Simulation summary

When hexagonal RuScSi is calculated with r2SCAN+rVV10, the volumetric mass density is 6.32 g cm⁻³, the decomposition energy ΔEd (compound minus competing phases) is -95 meV per atom, the atomization energy per atom is 6.22 eV/atom and the total DOS at the Fermi energy is 0.21 per eV per atom.
When Cu₂Rb₂SnTe₄ in Fmm2 is calculated with r2SCAN+rVV10, the volumetric mass density is 5.59 g cm⁻³, the decomposition energy ΔEd (compound minus competing phases) is 25 meV per atom and the atomization energy per atom is 3.17 eV/atom.
When N₈NbSc₇ in Fm3̄m is calculated with DFT (r2SCAN), the volumetric mass density is 4.82 g cm⁻³, the decomposition energy ΔEd (compound minus competing phases) is 9 meV per atom, the atomization energy per atom is 6.65 eV/atom and the total DOS at the Fermi energy is 0.14 per eV per atom.
We ran DFT (r2SCAN) on Fe2MoAl in Fm-3m and found that its volumetric mass density is 7.52 g cm⁻³, its decomposition energy ΔEd (compound minus competing phases) is 99 meV per atom, its atomization energy per atom is 4.75 eV/atom and its total DOS at the Fermi energy is 0.54 per eV per atom.
We ran BEEF-vdW on Cu₃Ni in Pm3̄m and found that its volumetric mass density is 8.64 g cm⁻³, its decomposition energy ΔEd (compound minus competing phases) is 18 meV per atom and its total DOS at the Fermi energy is 0.51 per eV per atom.
When F₈MgTl₂ in C2/m is calculated with r2SCAN+rVV10, the volumetric mass density is 6.90 g cm⁻³, the decomposition energy ΔEd (compound minus competing phases) is 27 meV per atom and the atomization energy per atom is 3.77 eV/atom.
When ordered AlSb₀.₅P₀.₅ in I4̄2d is calculated with DFT (r2SCAN), the volumetric mass density is 3.50 g cm⁻³ and the decomposition energy ΔEd (compound minus competing phases) is 40 meV per atom.
When Ba₅O₂₁Y₈Zn₄ in I4/m is calculated with r2SCAN+rVV10, the volumetric mass density is 6.20 g cm⁻³, the decomposition energy ΔEd (compound minus competing phases) is -6 meV per atom and the atomization energy per atom is 6.18 eV/atom.